1. Li7Au2N3 (R-3m): DFT-r2SCAN volume 11.5 Å³/atom
2. Na5LiB2P4 (P-1): r2SCAN+rVV10 volume 21.4 Å³/atom
3. La$_{6}$Ge$_{2}$I$_{7}$ (C2/m, monoclinic): r2SCAN+rVV10 volume 38.0 Å³/atom
4. Sr$_{3}$Ru(CN)$_{4}$ (P1, triclinic): r2SCAN+rVV10 volume 17.4 Å³/atom
5. Li$_{2}$Hg$_{2}$In (I4mm, tetragonal): DFT-PBE volume 20.4 Å³/atom
6. YB$_{3}$O$_{6}$ (P1, triclinic): DFT-r2SCAN volume 11.5 Å³/atom
7. K$_{2}$Hf(BO$_{3}$)$_{2}$ (P$\bar{3}$m1, trigonal): DFT-r2SCAN volume 13.9 Å³/atom
8. RbBrF$_{6}$ (R$\bar{3}$m, rhombohedral): DFT-r2SCAN volume 16.5 Å³/atom